Calculated properties

Formula; Symmetry; System; Functional; Surface energy [J/m2]
ZrCuGa (010); No. 62; film thickness 4.1 Å; r2SCAN; 1.78